First-principles data

| Compound | Symmetry | Functional | Result |
|---|---|---|---|
| monoclinic La4GeSeS2 | P2/m, No. 10 | r2SCAN+rVV10 | ε2 at 0.5 eV excluding the intraband (Drude) term 12; ε2 at 0.75 eV excluding the intraband (Drude) term 6.2; ε2 at 1 eV excluding the intraband (Drude) term 3.6; ε2 at 1.25 eV excluding the intraband (Drude) term 3.7; ε2 at 1.5 eV excluding the intraband (Drude) term 5.6; ε2 at 2 eV excluding the intraband (Drude) term 6.4 |
| tetragonal Y2Pt3AlSi4 | P-4m2, No. 115 | DFT-r2SCAN | orbital-resolved DOS at EF for Y 4d (eV⁻¹ per Y atom) 0.40; orbital-resolved DOS at EF for Pt 5d (eV⁻¹ per Pt atom) 0.15; orbital-resolved DOS at EF for Al 3p (eV⁻¹ per Al atom) 0.13; orbital-resolved DOS at EF for Si 3p (eV⁻¹ per Si atom) 0.19 |
| trigonal Sc3Cu2Au | P-3m1, No. 164 | DFT-r2SCAN | plasma energy 4.28 eV; rms electron group velocity at EF 4.56 ×10⁵ m/s; figure of merit ρ0λ 12.8 ×10⁻¹⁶ Ω m²; minimum unscreened plasma frequency 4.20 eV; highest plasma frequency ωp in any direction 4.32 eV; figure of merit ρλ along the optimal transport axis 12.7 ×10⁻¹⁶ Ω m² |
| tetragonal YPd9Sn2 | P4/mmm, No. 123 | DFT-r2SCAN | ε2 at 0.5 eV excluding the intraband (Drude) term 36; ε2 at 0.75 eV excluding the intraband (Drude) term 42; ε2 at 1 eV excluding the intraband (Drude) term 40; ε2 at 1.25 eV excluding the intraband (Drude) term 41; ε2 at 1.5 eV excluding the intraband (Drude) term 39; ε2 at 2 eV excluding the intraband (Drude) term 26 |
| orthorhombic RbKF3 | Imma, No. 74 | DFT-r2SCAN | hull distance 35 meV/atom; E_coh 3.21 eV atom⁻¹; density 2.82 g cm⁻³ |
| cubic Fe5Al3 | Im-3m, No. 229 | DFT-r2SCAN | magnetization 1.41 T; spin polarization of the density of states at the Fermi level -50 % |
| ScTa2NbC4 | P2/m | DFT-r2SCAN | cell volume per atom 11 Å³ per atom |
| tetragonal PdPt12Cu3 | P4/mmm, No. 123 | DFT-r2SCAN | real part of the relative permittivity at 633 nm -21; imaginary dielectric function ε2(633 nm) 22 |
| tetragonal Co5Zn2SiB2 | P4/mbm, No. 127 | DFT-r2SCAN | orbital-resolved DOS at EF for Co 3d (eV⁻¹ per Co atom) 0.37; orbital-resolved DOS at EF for Zn 3d (eV⁻¹ per Zn atom) 0.008; orbital-resolved DOS at EF for Si 3p (eV⁻¹ per Si atom) 0.066; orbital-resolved DOS at EF for B 2p (eV⁻¹ per B atom) 0.060 |
| orthorhombic BaPdSn2 | Cmcm, No. 63 | DFT-r2SCAN | first-neighbor distance r(Pd–Sn) 2.70 Å; first-neighbor distance r(Ba–Sn) 3.63 Å |
| tetragonal NaAcOCl2 | P4/nmm, No. 129 | r2SCAN shifted to the HSE06 gap | long-wavelength refractive index 1.76; ε∞ 3.11; optical constant n at 589 nm 1.79; birefringence in the long-wavelength limit 0.024; 589 nm birefringence 0.025; V-number 49 |
| Ga2Sn | I4/mmm | DFT-r2SCAN | plasma energy 10.92 eV; rms electron group velocity at EF 15.4 ×10⁵ m/s; figure of merit ρ0λ 6.63 ×10⁻¹⁶ Ω m²; minimum unscreened plasma frequency 9.42 eV; highest plasma frequency ωp in any direction 11.59 eV; figure of merit ρλ along the optimal transport axis 5.95 ×10⁻¹⁶ Ω m² |
| tetragonal ordered Hg0.5Zn0.5S | P-4m2, No. 115 | r2SCAN+SOC | r²SCAN bandgap including SOC 0.89 eV |
| Ca2Au3InGe4 | P-4m2 | DFT-r2SCAN | ε2 at 0.5 eV excluding the intraband (Drude) term 64; ε2 at 0.75 eV excluding the intraband (Drude) term 30; ε2 at 1 eV excluding the intraband (Drude) term 23; ε2 at 1.25 eV excluding the intraband (Drude) term 19; ε2 at 1.5 eV excluding the intraband (Drude) term 15; ε2 at 2 eV excluding the intraband (Drude) term 20 |
| hexagonal Cr4ZnGeC2 | P-6m2, No. 187 | DFT-r2SCAN | magnetization 0.071 T; spin polarization of the density of states at the Fermi level -31 % |
| tetragonal BaRh2GeP | I4mm, No. 107 | DFT-r2SCAN | B0 84 GPa |